Simulation summary

At the PBEsol+D3 level, BaCF(0 1 0) surface [#12] (10.8 Å film) shows a calculated bandgap of 3.02 eV.
At the HSE06 hybrid DFT level, the (110) surface of ScHfRuCo [P4mm] (8.9 Å film) (remark: doubtful) shows a work function Φ of 4.25 eV.
At the PBEsol+DMFT level, Sn-site Pd (PdSn) in Ti2Sn [#194] (25% Pd) shows a long-time d-shell moment in the paramagnet (maximum over sites) of 0.617 μ_B and a highest instantaneous on-site magnetic moment of the d electrons of 1.755 μ_B.
At the HSE12s+SOC level, TiTaAlN(11-20) surface [#187] (7.5 Å film) shows an electronic DOS in a window of about ±0.2 eV centered on the Fermi energy of 0.442 states/eV per atom.
At the r2SCAN+D3(BJ) level, a neutral Li-site vacancy (VLi) (next to 4 Li and 4 Sb) in Li2PdSb [#216] (32-atom cell, from the pure elements) shows a ΔEf of 1.11 eV.
According to HSE03, a sheet of Hf2ZrSnS8 [Pm] (1 layer) has an E_vac − E_VBM of 7.03 eV.
According to GGA-PBEsol, Ti2Ni(0 0 1) surface [#139] (14.4 Å film) has a work function Φ of 3.91 eV.
According to GGA-PBEsol, Mg4In5Ga [P-1] has an atomic volume of 22.3 A^3/atom.